Formula	Symmetry	Functional	Result
CrC4	P4/mnc	PET-OMat-S (machine-learned potential)	polycrystalline shear modulus in the Voigt-Reuss-Hill approximation 42.05 GPa; Hill Young's modulus EH 113.3 GPa; max. Γ phonon freq. (computed cell) 1444 1/cm; polycrystalline Poisson's ratio ν (Hill average) 0.347; polycrystalline longitudinal sound velocity 7.074 km/s; vt (polycrystal) 3.421 km/s
ScSb₃SeTe₅	Pm	rVV10	polycrystalline shear modulus in the Voigt-Reuss-Hill approximation 18.12 GPa; Hill Young's modulus EH 45.63 GPa; polycrystalline Poisson's ratio ν (Hill average) 0.259
MgAl₂SnO₆	R3	rigid-ion Morse (force field)	polycrystalline shear modulus in the Voigt-Reuss-Hill approximation 95.04 GPa; Hill Young's modulus EH 245.7 GPa; elastic stiffness c11 374.8 GPa; elastic stiffness c12 153.9 GPa; elastic stiffness c13 107.0 GPa; elastic stiffness c33 311.3 GPa
YScV₂O₈	I4̄m2	PET-OMAD-S (machine-learned potential)	polycrystalline shear modulus in the Voigt-Reuss-Hill approximation 50.53 GPa; Hill Young's modulus EH 135.4 GPa; max. Γ phonon freq. (computed cell) 917.0 1/cm; mixing enthalpy with respect to I41/amd YVO₄ and I41/amd ScVO₄ 14.24 meV/atom; polycrystalline Poisson's ratio ν (Hill average) 0.340; polycrystalline longitudinal sound velocity 7.160 km/s
Mg₃Hf₂ZrNi₆	Immm	PET-OMat-S (machine-learned potential)	polycrystalline shear modulus in the Voigt-Reuss-Hill approximation 50.85 GPa; Hill Young's modulus EH 134.1 GPa; max. Γ phonon freq. (computed cell) 298.8 1/cm; mixing enthalpy with respect to Fm3̄m MgZrNi₂ and Fm3̄m MgHfNi₂ 0.288 meV/atom; polycrystalline Poisson's ratio ν (Hill average) 0.319; polycrystalline longitudinal sound velocity 4.870 km/s
Ta₃NbPt	Cm	PET-OMat-S (machine-learned potential)	polycrystalline shear modulus in the Voigt-Reuss-Hill approximation 59.90 GPa; Hill Young's modulus EH 163.2 GPa; max. Γ phonon freq. (computed cell) 198.8 1/cm; mixing enthalpy with respect to C2/m Nb₄Pt and C2/m Ta₄Pt 5.243 meV/atom; polycrystalline Poisson's ratio ν (Hill average) 0.363; polycrystalline longitudinal sound velocity 4.208 km/s
Ba₂TiFeO₆	Fm3̄m	PET-OMat-S (machine-learned potential)	polycrystalline shear modulus in the Voigt-Reuss-Hill approximation 71.09 GPa; Hill Young's modulus EH 180.7 GPa; elastic stiffness c11 198.8 GPa; elastic stiffness c12 98.04 GPa; elastic stiffness c44 89.55 GPa; polycrystalline Poisson's ratio ν (Hill average) 0.271
LiTa₂NbO₈	Cm	GGA-PBEsol	polycrystalline shear modulus in the Voigt-Reuss-Hill approximation 50.55 GPa; Hill Young's modulus EH 133.8 GPa; max. Γ phonon freq. (computed cell) 949.8 1/cm; mixing enthalpy with respect to Cm LiNb₃O₈ and Cm LiTa₃O₈ 7.554 meV/atom; polycrystalline Poisson's ratio ν (Hill average) 0.323; polycrystalline longitudinal sound velocity 5.612 km/s